Calculated properties

We ran ωB97M-V//ωB97X-D3(BJ) on gaseous O3 (name: ozone) (remark: not checked against measurements; spin-contaminated; DFT may falsely share the charge between the ion's pieces) and found that its adiabatic ionization energy (the cation is much stretched) is 12.20 eV.

When gaseous AlCl(NH2)2 (name: diamidochloroaluminium) is calculated with r²SCAN-D4//ωB97X-D3(BJ) (remark: not checked against measurements), the ionization energy (adiabatic) is 9.09 eV.

We ran CCSD(T)//ωB97X-D3(BJ) on gaseous RuO2F (name: fluorodioxoruthenium) (remark: not checked against measurements; a ground state's spin is unsure; spin-contaminated) and found that its ionization energy (adiabatic) is 11.03 eV.

We ran ωB97M-V//ωB97X-D3(BJ) on gaseous Ga(NHtBu) (name: (tert-butylamido)gallium) (remark: not checked against measurements) and found that its ionization energy (adiabatic) is 7.65 eV.

We ran ωB97M-V//ωB97X-D3(BJ) on gaseous ZnEt(OH2) (name: aqua(ethyl)zinc) (remark: not checked against measurements) and found that its ionization energy (adiabatic) is 5.43 eV.

When gaseous RhFCl2 (name: dichlorofluororhodium) is calculated with ωB97M-V//ωB97X-D3(BJ) (remark: not checked against measurements; a ground state's spin is unsure), the ionization energy (adiabatic) is 10.65 eV, the adiabatic EA is 4.01 eV and the vertical electron detachment energy of the anion is 4.88 eV.

We ran PBE0-D3(BJ)//ωB97X-D3(BJ) on gaseous SCl (name: sulfur monochloride) and found that its ionization energy (adiabatic) is 9.53 eV.

When gaseous RhF2(OH) (name: difluoro(hydroxo)rhodium) is calculated with CCSD(T)//ωB97X-D3(BJ) (remark: not checked against measurements; a ground state's spin is unsure), the ionization energy (adiabatic) is 10.58 eV.

We ran CCSD(T)//ωB97X-D3(BJ) on gaseous SiI3 (name: triiodosilyl radical) and found that its ionization energy (adiabatic) is 7.20 eV.

When gaseous VS2 (name: vanadium disulfide) is calculated with B2GP-PLYP-D3(BJ)//ωB97X-D3(BJ) (remark: not checked against measurements; spin-contaminated), the adiabatic ionisation potential (AIP) for forming the rearranged cation is 7.92 eV, the vertical first electron affinity is 2.27 eV and the adiabatic EA is 2.51 eV.

We ran r²SCAN-D4//ωB97X-D3(BJ) on gaseous PI3 (name: phosphorus triiodide) (remark: not checked against measurements) and found that its ionization energy (adiabatic) is 8.44 eV, its vertical first electron affinity is 1.23 eV, its adiabatic EA is 2.22 eV and its vertical electron detachment energy of the anion is 2.98 eV.

When gaseous LaFCl2 (name: dichlorofluorolanthanum) is calculated with B2GP-PLYP-D3(BJ)//ωB97X-D3(BJ) (remark: not checked against measurements), the ionization energy (adiabatic) is 9.99 eV, the vertical first electron affinity is 1.17 eV, the adiabatic EA is 1.23 eV and the vertical electron detachment energy of the anion is 1.39 eV.

When gaseous Co(CO)2(OH2) (name: aquadicarbonylcobalt) is calculated with ωB97M-V//ωB97X-D3(BJ) (remark: not checked against measurements), the ionization energy (adiabatic) is 5.77 eV.

We ran ωB97M-V//ωB97X-D3(BJ) on gaseous GaH2I (name: dihydridoiodogallium) (remark: not checked against measurements) and found that its ionization energy (adiabatic) is 9.21 eV and its adiabatic EA is 0.95 eV.

We ran B2GP-PLYP-D3(BJ)//ωB97X-D3(BJ) on gaseous Fe(CO)4 (name: tetracarbonyliron) (remark: this method's mean absolute error is over its lab check's limit; a ground state's spin is unsure; spin-contaminated) and found that its ionization energy (adiabatic) is 7.56 eV.

We ran ωB97M-V//ωB97X-D3(BJ) on gaseous (CH3)2CSH (remark: not checked against measurements) and found that its ionization energy (adiabatic) is 6.38 eV.

We ran CCSD(T)//ωB97X-D3(BJ) on gaseous Al(NH2) (name: amidoaluminium) (remark: not checked against measurements) and found that its ionization energy (adiabatic) is 8.48 eV.

When gaseous FeOCl (name: chlorooxoiron) is calculated with CCSD(T)//ωB97X-D3(BJ) (remark: not checked against measurements; a ground state's spin is unsure; spin-contaminated), the ionization energy (adiabatic) is 10.38 eV.

We ran ωB97M-V//ωB97X-D3(BJ) on gaseous Zr(NHMe)3 (name: tris(methylamido)zirconium) (remark: not checked against measurements) and found that its ionization energy (adiabatic) is 5.34 eV.

When gaseous ScEt2 (name: diethylscandium) is calculated with ωB97M-V//ωB97X-D3(BJ) (remark: not checked against measurements), the adiabatic ionisation potential (AIP) for forming the rearranged cation is 5.25 eV.

We ran r²SCAN-D4//ωB97X-D3(BJ) on gaseous SiCl2BrI (name: bromodichloroiodosilane) and found that its ionization energy (adiabatic) is 9.61 eV.

When gaseous RhOF2 (name: difluorooxorhodium) is calculated with ωB97M-V//ωB97X-D3(BJ) (remark: not checked against measurements; a ground state's spin is unsure), the ionization energy (adiabatic) is 11.48 eV.

We ran B2GP-PLYP-D3(BJ)//ωB97X-D3(BJ) on gaseous Ru(Me-amd)(CO)2 (name: dicarbonyl(N,N'-dimethylacetamidinato)ruthenium) (remark: not checked against measurements; a ground state's spin is unsure) and found that its ionization energy (adiabatic) is 7.12 eV.

We ran ωB97M-V//ωB97X-D3(BJ) on gaseous SiH3SiHCl (remark: not checked against measurements) and found that its ionization energy (adiabatic) is 7.26 eV.